| Compound | Symmetry | Theory | Remark | Magnetic moment [Bohr magnetons per atom] |
|---|---|---|---|---|
| monoclinic Ga₃Al₂O₆(AsO₄) | C2/m | r²SCAN+rVV10 | - | 0.00 |
| tetragonal Mn₂RhTe₂ | P4̄m2 | r²SCAN | the magnetic order is undecided | 1.79 |
| orthorhombic MgZn₂Se₃ | Cmc2₁ | HSEsol | - | 0.00 |
| tetragonal Mg₄IrGeB₂ | I4/mcm | r²SCAN | - | 0.00 |
| rhombohedral KHf₃N₄ | R3̄m | r²SCAN+rVV10 | - | 0.00 |
| Tl10Sr12O17 | C2/m | HSE06 | - | 0.00 |
| rhombohedral ScAlN₂ | R3̄m | r²SCAN | - | 0.00 |
| orthorhombic CdBeSe₂ | Pna2₁ | r²SCAN | - | 0.00 |
| Rb2Zn2O3 | C2/m | HSE06 | - | 0.00 |
| orthorhombic Rh₃Au₃Zn₄ | Pmma | r²SCAN | - | 0.00 |
| tetragonal HfPt₅Sn₂ | I4/mmm | r²SCAN | - | 0.00 |
| monoclinic CuGeSiO₅ | P2₁/m | r²SCAN+U+rVV10 | - | 0.00 |
| tetragonal SrSnO3 | I4/mcm | r²SCAN | - | 0.00 |
| rhombohedral Ca₂Pd₆Si | R3̄m | LDA | - | 0.00 |
| monoclinic Sc₅Th₂Zr₃C₂N₈ | Cm | r²SCAN | - | 0.00 |
| Ba4NiFeMo2O12 | P4/mmm | r²SCAN | - | 0.10 |
| orthorhombic Ta₃MoS₈ | Ama2 | r²SCAN+rVV10 | the magnetic order is undecided | 0.00 |
| tetragonal HfZr₂Ru₂Pd₂ | I4/mmm | r²SCAN | - | 0.00 |
| PbCl2-type barium iodide | - | r²SCAN | - | 0.00 |
| hexagonal BaCuP | P6₃/mmc | r²SCAN+rVV10 | - | 0.00 |
| Fe2Cu | C2/m | r²SCAN | the magnetic order is undecided | 1.78 |
| MnTiO4 | P4/m | r²SCAN+U | - | 0.00 |
| triclinic VP₂O₇ | P1̄ | r²SCAN | the magnetic order is undecided | 0.10 |
| BaMn6Fe2Ga2As2 | I4/mmm | r²SCAN | - | 0.00 |
| monoclinic TlIn₇Ga₁₆N₂₄ | Pm | HSE06 | - | 0.00 |
| MgInF3 | Pm-3m | r²SCAN | - | 0.00 |
| tetragonal CuGe₂BP₄ | I4̄ | r²SCAN+rVV10 | - | 0.00 |
| monoclinic CuCr₂O₇ (copper dichromate) | C2/c | r²SCAN+U+rVV10 | - | 0.10 |
| cubic Ca₄Ir₆O₁₉ | I23 | r²SCAN | - | 0.00 |
| NaHf8Cu4Si8P4Te2Se2Cl | I4/mmm | r²SCAN+rVV10 | - | 0.00 |
| orthorhombic Sc₃Ag₂Zn₂ | Immm | r²SCAN | - | 0.00 |
| orthorhombic NaInGe₂ | C222₁ | r²SCAN+rVV10 | - | 0.00 |